Calculations on H on the O site in ordered inverse spinel Zn2SnO4 in P4_122, #91 (Wyckoff site 8d, coordinated by 3 Zn and 1 Sn at an average distance of 2.04 Å) with r²SCAN yield a Bader charge on H for defect charge state q = +1 of -0.49 e. With transition-state theory on r2SCAN+rVV10, we obtain for the reaction O-H* + Ru(tmm)(CO)3 → O-Ru(CO)3(tmm·H)* (Ru(tmm)(CO)3 = tricarbonyl(trimethylenemethane)ruthenium) at a full inhibitor layer of (dimethylamino)trimethylsilane (bound by SiMe3(NMe2) + H* → SiC3H9* + C2H7N; 2.7 per nm²), less one molecule per cell, on amorphous Al2O3 surface with an OH density of 7.2 nm⁻² (cell footprint 1.11 nm², gas pressure set to 10 Pa) (remark: not checked against measurements; one patch of a glass that a learned potential made; the slab has a lower form; with estimated vibrations) an activation energy of the reaction from the adsorbed state, from the local Arrhenius slope at 250 °C of 1.25 eV, a log10(A / s⁻¹) for the reaction from the adsorbed state at 250 °C of 12.4, a log10 of the forward rate constant from the adsorbed state (s⁻¹) at 250 °C of 0.3, a log10 of the reverse rate constant in s⁻¹ at 250 °C of 3.2 and a log10 of the site-normalized forward reaction rate in s⁻¹ at 250 °C, treating the reaction as irreversible of -7.1. Calculations on the reaction CH2CHO* → CH2CO* + H* on Cu(111) with harmonic transition-state theory on optB88-vdW//rev-vdW-DF2 (remark: the same calculation in rev-vdW-DF2 missed its lab check on barriers) yield a log10 of the forward rate constant in s⁻¹ at 200 °C of 3.9, a log10 of the forward rate constant in s⁻¹ at 300 °C of 5.7, a log10 of the forward rate constant in s⁻¹ at 400 °C of 7.0 and a log10 kb (s⁻¹ per site, unit coverages) at 300 °C of 9.3. Calculations on the reaction Si-H* + SiMe3Cl → Si-Cl* + SiHMe3 (ligand's swap with surface hydrogen) on Si(100)-2×1 with both atoms of every dimer capped by a single H (1.18 nm² supercell) with rev-vdW-DF2//r2SCAN+rVV10 (remark: not checked against measurements) yield an adsorption energy before reaction, E(adsorbed) − E(separated) of -0.31 eV, an E(separated products) − E(separated reactants) of 0.17 eV, an energy of reaction from isolated reactants to adsorbed products, before any product desorbs of -0.10 eV and an energy cost of desorbing the gaseous product from the surface of 0.27 eV. With r2SCAN ΔSCF, we obtain for Hg on the Zr site in m-ZrO2 (charge -2, atom: Zr with 7 O at 1.96 to 2.33 Å, 3.9 Å from the defect) (remark: such values missed their lab check, which had only other elements) a Zr 3d core-level shift relative to the perfect crystal of -0.55 eV, a Zr 3d BE shift due to initial-state effects, relative to the perfect lattice of -0.53 eV and a screening contribution to the Zr 3d binding-energy shift with respect to the pristine crystal of -0.02 eV. With ωB97M-V/SMD//B3LYP-D4, we obtain for the aqueous cleavage of the Ge-N bond of Ge(OH)3-NHGeH3 (a cluster model of germanium oxynitride) by OH⁻ (3 further explicit waters, etchant at 1 mol/L, associative path) (remark: this method missed its lab check) an electronic energy change on forming the reactant complex from the isolated reactants of -80.4 kJ/mol, an electronic energy change from the isolated reactants to the first TS (germanium–oxygen bond formation and hydrogen transfer) of -41.4 kJ/mol, a relative electronic energy of the first intermediate (adduct, separated reactants = 0) of -94.3 kJ/mol, an electronic energy change from the isolated reactants to transition state 2 (hydrogen transfer) of -59.9 kJ/mol, a ΔE_elec of INT2 (adduct) vs. separated reactants of -79.0 kJ/mol and a ΔE(TS3, H transfer) relative to isolated reactants of -64.2 kJ/mol. Calculations on F on O's site in amorphous In-Ga-Zn oxide (In:Ga:Zn = 3:1:2) (at an O site originally bonded to In at 2.09 Å, In at 2.10 Å, In at 2.15 Å) with r²SCAN (remark: a learned potential made the glass; not checked against measurements; one site in one model; in a larger cell the conduction band may take its electrons; includes a lasting rearrangement of the glass) yield a transition level (+/-) below Ec of -0.75 eV. With CCSD(T)//PBE0-D3(BJ), we obtain for the gas-phase reaction Al(C2H5)2(dmap) → Al(CH3N(CH3)CHCH(CH3)O)(C2H5) + C2H6 (dmap: 1-dimethylamino-2-propoxide) (remark: not checked against measurements) a molar reaction enthalpy at 298 K of 157.8 kJ/mol. Calculations on the exchange reaction CuCl(g) + SiH2I2(g) → CuI(g) + SiH2ClI(g) with ωB97X-D3(BJ) yield an activation entropy ΔS‡ at 298 K and 1 bar for the singlet pathway from isolated reactants of -148.2 J/(mol K) and a zero-point vibrational energy contribution to the enthalpy of activation from separated reactants along the singlet path of 1.9 kJ/mol. With RPBE, we obtain for RuAl in Pm-3m, #221 (shear plane (110), shear direction [001], remaining stresses zero) (remark: not checked against measurements; in r2SCAN an instability sets in before the peak) an engineering shear strain at peak shear stress of 21 %. With B2GP-PLYP-D3(BJ)//ωB97X-D3(BJ), we obtain for the gas-phase dissociative ionization e⁻ + GaMe(OH)2 → GaMe(OH) + OH⁺ + 2 e⁻ (remark: not checked against measurements) a thermodynamic threshold energy at 0 K of 17.42 eV. With B2GP-PLYP-D3(BJ)//ωB97X-D3(BJ), we obtain for the gas-phase dissociative electron attachment e⁻ + WCl5(C2H4) → WCl4(C2H4) + Cl⁻ (remark: not checked against measurements; a ground state's spin is unsure) a thermodynamic threshold energy at 0 K of -0.98 eV. Calculations on Co(CO)3 → Co(CO)2 + CO (gas phase) with ωB97M-V//ωB97X-D3(BJ) (remark: not checked against measurements; the double hybrid and the other functionals disagree) yield a 0 K bond dissociation energy of 1.14 eV. Calculations on MoI* on Mo(321) with optB88-vdW//rev-vdW-DF2 (remark: the same calculation in rev-vdW-DF2 missed its lab check; some starts fell apart, so it may be short-lived) yield a ΔEf (vs. Mo(s), HI(g), H2(g)) of -2.27 eV. With ωB97X-D3(BJ), we obtain for gaseous Co(acac)2⁺ (quintet, cation of: bis(acetylacetonato)cobalt) a Co Hirshfeld charge of 0.65 e, a Hirshfeld charge on each acetylacetonato ligand of 0.17 e, a Co Hirshfeld spin population of 3.08 and a Hirshfeld spin population on each acetylacetonato ligand of 0.46. With scalar-relativistic r2SCAN, we obtain for an isolated neutral Ar–Rb atom pair (putative electronic ground state) an energy of the HOMO with the atoms 1.8 Å apart of -2.36 eV, an energy of the HOMO with the atoms 2 Å apart of -2.31 eV, an energy of the HOMO with the atoms 2.2 Å apart of -2.29 eV, an energy of the HOMO with the atoms 2.4 Å apart of -2.29 eV, an energy of the HOMO with the atoms 2.6 Å apart of -2.30 eV and an energy of the HOMO with the atoms 2.8 Å apart of -2.31 eV. With r2SCAN+rVV10, we obtain for Hf0.5Zr0.5O2 in the polar orthorhombic phase (space group Pca2_1, No. 29) with uncompensated V_O on 3.12% of O sites (zero stress, single Hf16Zr16O62 SQS cell, homogeneous polarization switching with polar and spacer layers interchanged) a mean anion–cation relative displacement of 0.584 Å and a Z* of an anion averaged over its travel of -2.02 e. With B2GP-PLYP-D3(BJ)//ωB97X-D3(BJ), we obtain for the gas-phase dissociative ionization e⁻ + AlMe2(SiMe3) → AlMe2⁺ + SiMe3 + 2 e⁻ (remark: not checked against measurements) a thermodynamic threshold energy at 0 K of 9.01 eV. Calculations on C on the O site in low quartz (SiO2) (charge -2, atom: O with 1 Si at 1.54 Å, 1.9 Å from the defect) with PBEsol ΔSCF on r2SCAN geometries (remark: such values missed their lab check) yield an O 1s core-level shift relative to the perfect crystal of -5.53 eV. Calculations on gaseous SiBrI3 (name: bromotriiodosilane) with ωB97M-V without VV10//ωB97X-D3(BJ) yield a net dipole moment of 0.29 D. Calculations on Mg-substituted wurtzite ZnO (33.3% cation-site substitution) ((0001) monodomain film, in-plane biaxial strain 0%, a single quasi-random Zn32Mg16O48 configuration) with r²SCAN (remark: not checked against measurements) yield a piezoelectric constant e33 of 1.39 C/m², a piezoelectric constant e31 of -0.63 C/m², a piezoelectric constant e15 of -0.46 C/m² and an e31,f piezoelectric coefficient of a substrate-clamped film of -1.38 C/m². Calculations on an In atom (with a share of the trapped electrons; neighbours O at 2.10, 2.12 and 2.15 Å; nearest metal Zn at 2.91 Å; 3.0 Å from the defect) at interstitial H (charge -1; as a hydroxyl; nearest metals In at 2.5 Å, In at 2.6 Å, Zn at 2.6 Å, Zn at 2.7 Å and In at 2.9 Å) in amorphous mixed oxide of indium, gallium and zinc in the atomic proportions 5:1:6 with r²SCAN (remark: not checked against measurements; a learned potential made the glass; it may ionize in a larger cell; metals trap two of the electrons, and in HSE06 such forms are almost never as stable as charge +1; includes a lasting rearrangement of the glass; without the cell's charged background, about 0.2 eV higher per unit of positive charge; with the core hole its sign may differ) yield an In 1s BE shift (initial state only) vs. mean In BE of the defect-free film of 0.34 eV and an initial-state In 1s core-level shift (CLS) from the same atom's binding energy in the pristine structure of 0.30 eV. With LAK on r2SCAN geometries, we obtain for an O atom (bonded to 3 Ga; 3.30 Å from the defect) at an O vacancy holding two H (charge +2; as one H on metal and a hydroxyl; the missing O was bonded to 4 Ga; nearest metals Ga at 1.8 Å, Ga at 2.1 Å, Ga at 2.2 Å, Ga at 2.4 Å and Ga at 3.3 Å) in amorphous Ga2O3 (remark: such values missed their lab check; a learned potential made the glass) a ¹⁷O quadrupolar coupling constant C_Q of 5.17 MHz. With r2SCAN on HSE06 geometries, we obtain for Cu on Si's site in 4H-SiC in P63mc (4H polytype, charge 0, spin 3/2, on the hexagonal site of Si, about C3v symmetry, nucleus: C with 4 Si at 1.88 to 1.89 Å, 4.75 Å from the atom with the most spin, mean of 3 alike) a spin density integrated over the atom's Voronoi cell of 0.035 electrons.